Computed values

We ran r²SCAN on CaMgCoSnS4 (I-4m2) and found that its V/N is 20 A^3/atom.